DFT results

Compound & Symmetry & Functional & ρ$_{calc}$ [g/cm3] & Density of states at the Fermi level [per eV per atom] \\
\hline
Ni$_{9}$O$_{10}$ & No. 12 & r²SCAN+U & 6.38 & 0.18 \\